Simulation summary

We ran r²SCAN+rVV10 on P1 Ru1 Ti1 (P-62m) and found that its density is 7.34 g/cm³, its energy above competing phases is 12 meV/atom, its cohesive energy is 6.16 eV/atom and its states at Fermi level is 0.90 per eV per atom.

When Cu2Ge3As2Te2 (Pc) is calculated with r²SCAN+rVV10, the magnetic moment is 0.00 μB/atom.

We ran hybrid DFT (HSE06) on O8 Po1 Th3 (Pm-3m) and found that its volume is 14.2 Å³/atom.

When C3 Si1 (P42/nmc) is calculated with DFT (r2SCAN), the volume is 14.2 Å³/atom.

We ran DFT (r2SCAN) on the (0001) surface of Be1 Ca1 Si1 (P63/mmc) and found that its surface energy is 1.26 J/m2.

When WMoO6 (Pc) is calculated with r²SCAN+U, the theoretical least direct gap is 2.56 eV.

We ran BSE on r²SCAN on (NH3OH)N5·2H2O (P21/c) and found that its linear dichroism of the N K edge is 16.42 Mb and its depth of the N K edge's first peak under the conduction band by the Bethe-Salpeter equation is 4.7 eV.

When Ge1 Sn1 Te2 (Cm) is calculated with DFT (r2SCAN), the formation energy is -0.14 eV/atom.

We ran SCAN on WIrBe2 (Fm-3m) and found that its volume is 11.2 Å³/atom.

When C4 Hf1 Ta3 (Pm-3m) is calculated with r²SCAN, intrinsic part, bands filled at 300 K, the spin Hall conductivity in r2SCAN is -272 ħ/e S/cm and the spin Hall conductivity in r2SCAN with the spin along its own flow is 0 ħ/e S/cm.

When Al11 Cu5 Li16 (P-4m2) is calculated with DFT (r2SCAN), the least plasma energy over polarisations is 5.29 eV, the ratio of the second-greatest to the greatest of the three principal plasma energies is 1, the share of sunlight that a flat surface absorbs is 29 %, the transmittance of daylight through a film 10 nm thick is 64 %, the plasmonic quality −ε1/ε2 at 633 nm is 1.94 and the reflectance at 633 nm is 70 %.

When Co1 Na1 O4 Pd1 (Imma) is calculated with DFT (r2SCAN), the formation energy is -1.14 eV/atom.